Task: estimate the DFT (PBEsol) result for the band of the bend of OH bonded to Hf and Si (mixed with the Si-O stretch of O bonded to Hf and Si; 2 modes per cell) at the reacting site after the step O-HfBr3* + NH3 → O-HfBr2(NH2)* + HBr (earlier: HfBr4 binds at O-H and loses Br as HBr) on α-cristobalite SiO2(101) with 4.9 single silanols per nm² (1.6 nm² cell) (remark: not checked against measurements; another conformer than in r2SCAN+rVV10; the product may have lower forms).
Answer: integrated IR absorption intensity per cell, polarised along the surface normal 520 km/mol